Simulation summary

- Ag8Al3Ga3 (Pm), Pm order with 29% unlike pairs: GGA-PBEsol atomic volume 16.5 Å^3/atom
- Se2I (C2/m): PBEsol+D3(BJ) (remark: doubtful: it includes the strain energy of another functional's geometry) enthalpy of formation -0.15 eV/atom
- triclinic C₂₀H₁₀N₂ (P1̄): RS-DDH calculated electronic band gap 2.30 eV
- Bi2GeN2O2 (P-3m1): GGA-PBEsol hole conductivity effective mass (directional harmonic mean) 0.984 m_e, median of the energy distribution of optical transitions 4.078 eV